Computed values

crystal & symmetry & system & method & remark & result \\
\hline
CdMgS$_2$ & P3m1, trigonal & -3% uniaxial strain along [11-20], other dimensions held & PBEsol & - & static ε$_r$ 7.7 \\
CdI$_2$ & - & ultrathin sheet & r²SCAN & - & VBM depth below vacuum 6.69 eV \\
Ag$_3$Cl$_4$Li & C2/m, monoclinic & +1.5% biaxial strain in the (001) plane & PBE & - & d$_{max}$ from Li to its first coordination shell 2.694 angstrom; strain along the (001) plane normal -1.855 % \\
Al$_4$Ni$_3$Pt & R3, rhombohedral & - & PET-OMat-S (machine-learned potential) & - & B$_0$ 160 GPa \\
Ge2Bi2Te5 & Cm & -2% uniaxial strain along [010] & HSE06@PBE & doubtful & calculated band gap 0.61 eV \\
PbSnTa$_6$ & Pm$\bar{3}$, cubic & - & SCAN & doubtful: it includes the strain energy of another functional's geometry & formation enthalpy 0.07 eV per atom \\
S$_5$Sn$_3$Zn$_2$ & I4/mmm, tetragonal & - & PBEsol & - & ρ$_{calc}$ 5.082 g/cc; ⟨d$_{NN}$⟩ 2.500 angstrom; lattice constant a 3.919 angstrom; length of lattice vector c 27.54 angstrom; average of the 6 shortest interatomic distances from the Sn site 2.855 angstrom \\
BaMn$_2$O$_6$Sr & P4/mmm, tetragonal & on the lattice of BaSrTa2O6 & PBE & - & electronic density of states at the Fermi level N(E$_F$) 0.500 states/eV per atom; DOS spin polarization near E$_F$ 0.99 %; largest local spin magnetic moment μ$_{spin}$ 3.216 μB \\
MoNTi & I4$_1$md, tetragonal & -1.6% biaxial strain in the (001) plane & PBE & - & lattice constant a 4.162 angstrom; length of lattice vector c 8.414 angstrom; ρ$_{calc}$ 7.192 g/cc; ⟨d$_{NN}$⟩ 2.053 angstrom; minimum first-shell distance around Ti 2.043 angstrom; d$_{max}$ from Ti to its first coordination shell 2.082 angstrom \\
InGa2AlO6 & Cm & - & r²SCAN & - & conduction-band effective mass 0.28 m_e \\
Ba3ZrTi2O9 & P4/mmm & - & LAK & doubtful: it includes the strain energy of another functional's geometry & formation enthalpy -3.50 eV per atom \\
N$_2$RuZr & R$\bar{3}$m, rhombohedral & - & GW (G₀W₀@PBEsol) & - & calculated band gap 0.91 eV \\